When Li2NbF6 (P-31m) is calculated with PET-OMAD-S (machine-learned potential), the shear modulus (Hill average) is 31.64 GPa, the Young's modulus (Hill average) is 80.59 GPa, the elastic constant C11 is 93.72 GPa, the elastic constant C12 is 32.64 GPa, the elastic constant C13 is 46.22 GPa and the elastic constant C33 is 98.45 GPa.

We ran PET-MAD-S 1.6 (machine-learned potential) on HfPtGe (Pnma) and found that its shear modulus (Hill average) is 62.94 GPa, its Young's modulus (Hill average) is 167.7 GPa, its Poisson's ratio (Hill average) is 0.332, its longitudinal speed of sound in a polycrystal is 4.125 km/s, its transverse speed of sound in a polycrystal is 2.068 km/s and its elastic Debye temperature is 269.8 K.

When Pd5Cu (P4/mmm) is calculated with MACE-MPA-0 (machine-learned potential), the shear modulus (Hill average) is 48.30 GPa, the Young's modulus (Hill average) is 129.9 GPa, the elastic constant C11 is 221.2 GPa, the elastic constant C12 is 72.70 GPa, the elastic constant C13 is 125.7 GPa and the elastic constant C33 is 167.9 GPa.

When selenium dioxide (Fm-3m) is calculated with rev-vdW-DF2, the shear modulus (Hill average) is 56.44 GPa, the Young's modulus (Hill average) is 152.8 GPa, the Poisson's ratio (Hill average) is 0.353, the longitudinal speed of sound in a polycrystal is 6.641 km/s and the transverse speed of sound in a polycrystal is 3.164 km/s.